Calculated properties

1. a-InGaZnO4 (cooling rate 3 K/ps), O atom (bonded to 1 In, 1 Ga and 1 Zn; 3.19 Å from the defect) at interstitial H (charge +1; as a hydroxyl; nearest metals Zn at 2.5 Å, In at 2.6 Å, Ga at 2.9 Å, Zn at 2.9 Å and Zn at 3.1 Å): r2SCAN (remark: such values missed their lab check; a learned potential made the glass; includes a lasting rearrangement of the glass) ¹⁷O quadrupolar coupling constant C_Q 4.14 MHz, asymmetry parameter η of the electric field gradient tensor 0.66
2. gas-phase reaction [Ga(NEt2)]2 → 2 Ga(NEt2): ωB97M-V//PBE0-D3(BJ) (remark: not checked against measurements) enthalpy change of dissociation at 298 K 77.9 kJ mol⁻¹, free energy change ΔG for the reaction at 298 K, 1 bar 25 kJ mol⁻¹, free energy change ΔG for the reaction at 500 K, 1 bar -14 kJ mol⁻¹, free energy change ΔG for the reaction at 700 K, 1 bar -52 kJ mol⁻¹
3. corundum (Al2O3), carbon-for-oxygen substitution adjacent to a hydrogen interstitial defect, charge -1, C1 symmetry, local vibrational mode: the 4th highest of 4, an asymmetric Al-C-Al stretch: r2SCAN (remark: its lab check passed, but had no case like this; may lie within the host's longitudinal optical band) change in harmonic wavenumber upon deuteration at the defect's H site -6.3 cm-1, ν(H)/ν(D) (harmonic, H → D at the defect) 1.007, harmonic isotope shift ν(¹³C) − ν(¹²C) for substitution of the defect C atom -17.3 cm-1
4. wurtzite CdSe, gadolinium-for-cadmium substitution: r2SCAN+rVV10 with HSE06 band edges (remark: this method missed its lab check) maximum stable charge state, q_max 1 e, lowest thermodynamically stable charge state 0.00 e
5. quartz (SiO2) (P3221), arsenic-for-silicon substitution adjacent to a nitrogen-for-oxygen substitution, most stable configuration of each charge state: DD-r2SCAN (remark: not checked against measurements) relaxation volume (charge state +1, electron reservoir at the VBM) -4.7 Å3, defect relaxation volume in charge state +1 at E_F = E_CBM 16.0 Å3
6. molecular O2 trapped interstitially in an amorphous In/Ga/Zn oxide, In:Ga:Zn = 1:3:2, relative to O2 gas with E_F at the conduction band minimum, for a void-adjacent site whose q = 0 configuration is triplet O2 with neither O metal-bound: DD-PBE0 (remark: a learned potential made the glass; not checked against measurements, and a related check on crystals missed; without dispersion; one site in one model) E_f (q = 0) 1.11 eV, E_f (q = -1) -0.01 eV, E_f (q = -2) -0.84 eV
7. Cu (Fm-3m), lead on the copper sublattice at the γ_us configuration for (111) slip by 1/6[11-2]: RPBE on r2SCAN geometries (remark: not checked against measurements) segregation energy at the site closest to the fault plane (negative = bound) -0.162 eV
8. TiN (titanium nitride) (Fm-3m), γ-line for a rigid shift of 1/2[1-10] on the (110) plane, biaxially stretched by 2% in the plane: r2SCAN length of the slip vector, b 3.053 angstrom
9. O-site N in amorphous In-Ga mixed oxide ([In]:[Ga] = 3:1), O site with bonds to Ga (1.84, 1.88 Å) and In (2.18 Å) before defect formation, ε_F at the CBM, μ = ½E(N2) and ½E(O2): DD-PBE0 (remark: a learned potential made the glass; not checked against measurements, and a related check on crystals missed; a single hole may be bound too weakly; one site in one model) E_f (q = 0) 4.78 eV
10. clean Ru(0001) compared with amorphous SiO2 with an OH density of 4.1 nm⁻², initial uptake of pentakis(dimethylamido)tantalum after the inhibitor bis(dimethylamino)dimethylsilane (100 Pa; a full layer wherever it stays), at 10 Pa precursor: transition-state theory on rev-vdW-DF2//r2SCAN+rVV10 (no better than guessing on published processes) (remark: this method missed its lab check on sticking probabilities; first steps on ideal surfaces, not a film's selectivity; one patch of a glass that a learned potential made; the slab has a lower form; this approach missed its lab check on selectivity; uptake on Ru(0001) may be too high; uptake on SiO2 may be too high) log10(R_Ru(0001)/R_SiO2) for uptake at 150 °C -3.5, log10(R_Ru(0001)/R_SiO2) for uptake at 250 °C -2.9
11. free-standing (001) slab of tetragonal (P42/nmc) HfO2 with 6 cation layers, indexed in a 3.6 × 3.6 × 5.2 Å basis, double-sided NH3 adsorption, 2 per side per 25 Å² cell: LDA on r2SCAN+rVV10 geometries (remark: not checked against measurements; it may have no barrier to the lower form; only metastable) E_surf (mean of both faces, relative to the crystal and free NH3 at 0 K) 0.20 J/m², energy measured from the monoclinic (P21/c) bulk and a reservoir of free NH3 at 0 K 166.1 meV per cation, mean NH3 uptake energy per molecule, relative to the adsorbate-free film (negative if downhill) -1.232 eV
12. polar orthorhombic (Pca21) ZrO2 with Ge on 6.25% of the cation sites, (111) film at +2% biaxial strain, one quasi-random Zr30Ge2O64 cell, uniform polarization reversal with oxygen crossing the cation planes, through Pbcm: r2SCAN+rVV10 (remark: the polar phase is strongly distorted) transition-state volume per cation 33.93 Å3, calculated energy gap (at the transition state) 3.96 eV
13. gas-phase dissociative ionization e⁻ + Zn(OH)(iPr-amd) → Zn(OH) + iPr-amd⁺ (rearranged) + 2 e⁻, iPr-amd: N,N'-diisopropylacetamidinato: r2SCAN-D4//ωB97X-D3(BJ) (remark: not checked against measurements) 0 K thermochemical limit for the reaction 9.22 eV
14. the reactant complex of the gas-phase reaction HfCpCl3 + Si(OH)(NH2)3 → Hf(OSi(NH2)3)Cl3 + CpH, singlet; second reactant: a molecular model of a silanol on nitride; surface modeled: silicon nitride: ωB97X-D3(BJ) H–C distance (bond formed in the reaction) 2.98 angstrom, H-C Mayer bond order (bond formed by the reaction) 0.00
15. (Sc, W) co-doped monoclinic Hf0.5Zr0.5O2 (P21/c) with 6.25% Sc and 3.12% W on the cation sites, fully relaxed, single Zr15Hf14Sc2WO64 SQS: r2SCAN+rVV10 mean Born charge of scandium 3.98 e, mean Born charge of hafnium 5.21 e, mean Born charge of zirconium 5.27 e, mean Born charge of tungsten 6.68 e, mean Born charge of oxygen -2.60 e
16. slab of Si(100)-(2×1) with one NH2 and one H bonded to every dimer, NH2 lining one side of the row and H the other, etch step (*Si)2(*SiH)Si(NH2) + H2O(g) + H2O(g) → (*Si)(*SiH)Si(NH2)(OH) + *SiH + H2O(g) (H2O breaking the Si-Si back bond, with a second H2O as the proton's relay), periodic slab with a lateral area of 1.18 nm²: r2SCAN+rVV10 ΔZPE‡ (relative to the adsorbed state) -0.15 eV, transition-state ZPVE relative to that of the separated reactants 0.04 eV, ZPE correction to the coadsorption energy of both molecules before reaction 0.18 eV, zero-point correction ΔE_ZPE to the energy of reaction from isolated reactants to isolated products 0.03 eV
17. Cl at the [1-210](10-13) STGB in hcp Ru (tilt axis [1-210], boundary plane (10-13)), one solute per 0.67 nm² of boundary area: r2SCAN (remark: not checked against measurements; the host has moments that may be an artifact) ΔE_seg,FS from substitutional bulk Ru, minimum-energy site on either fracture surface, negative if bound -6.57 eV
18. Sr2TiO4 member of the Ruddlesden-Popper homologous series, (001)-oriented film under -2% biaxial strain, space group I4/mmm, axes of the ideal Ruddlesden-Popper cell with a ≤ b: PBEsol on r2SCAN+rVV10 geometries (remark: this method missed its lab check) electronic dielectric constant along a 5.20, ε^∞_bb 5.20, c-axis electronic dielectric constant 4.79
19. β-Ga2O3 (C2/m), nitrogen-for-oxygen substitution adjacent to a hydrogen interstitial defect, most stable configuration of each charge state: DD-r2SCAN (remark: not checked against measurements) lowest eigenvalue of the elastic dipole tensor in charge state 0 (positive for lattice expansion) 2.2 eV, median of the three elastic dipole tensor eigenvalues for the defect with charge 0 (positive when the crystal tends to expand) 4.3 eV, elastic dipole tensor, max. principal value (q = 0, > 0 for expansion) 5.5 eV
20. Rh-site S at the [1-10] symmetric tilt Σ3 (112) grain boundary in CsCl-type RhAl, optimal segregation site, A = 0.87 nm² per solute atom: r2SCAN minimum S-Rh distance from the solute 2.31 angstrom, minimum S-Al distance from the solute 2.39 angstrom, atoms-in-molecules (AIM) charge of the S solute atom -1.39 e, Voronoi polyhedral volume of the S solute atom 14.3 Å3
21. amorphous In-Zn oxide (In:Zn = 1:1), O atom (bonded to 4 In; 3.49 Å from the defect) at interstitial H (charge -1; as H on metal; nearest metals In at 1.8 Å, Zn at 2.3 Å, Zn at 2.6 Å, Zn at 2.7 Å and In at 3.2 Å): r2SCAN (remark: such values missed their lab check; a learned potential made the glass; usually not the lowest form at this charge; the sign means little, as η is near 1) ¹⁷O quadrupolar coupling constant C_Q 1.00 MHz, asymmetry parameter η of the electric field gradient tensor 0.94
22. gas-phase RhCl2(NH2) fragmentation yielding RhCl2 and NH2: CCSD(T)//ωB97X-D3(BJ) (remark: not checked against measurements; some of this molecule's thresholds have a large triples correction; a ground state's spin is unsure) BDE(0 K) 2.32 eV
23. the reaction Rh(CH3)(PF3)2* + H* → Rh(PF3)2* + CH4* on Rh(111): harmonic transition-state theory on optB88-vdW//rev-vdW-DF2 (remark: the same calculation in rev-vdW-DF2 missed its lab check on barriers) log10 of the forward reaction rate per site in s⁻¹ at unit coverages and 200 °C 6.5, log10 of the forward reaction rate per site in s⁻¹ at unit coverages and 300 °C 7.7, log10 of the forward reaction rate per site in s⁻¹ at unit coverages and 400 °C 8.5, log₁₀(k_−1/s⁻¹), reverse step, per site with θ = 1 for each reacting adsorbate, T = 300 °C 4.7
24. Si monovacancy on the Y termination of CrB-type YSi(010), lowest-energy termination, no surface reconstruction: r2SCAN + transition-state theory with r2SCAN vibrations (remark: this method missed its lab check on pure metals' adatoms; uses lower magnetic states in which it wasn't relaxed; this ideal face wouldn't be stable in equilibrium) base-10 logarithm of the defect diffusion coefficient (cm²/s) across [001] at 300 °C -28.6, lg(δD) for surface mass transport, δD in cm³/s, T = 100 °C, across [001], stoichiometric crystal -72.6, lg(δD) for surface mass transport, δD in cm³/s, T = 300 °C, across [001], stoichiometric crystal -50.2, lg(δD) for surface mass transport, δD in cm³/s, T = 400 °C, across [001], stoichiometric crystal -44.0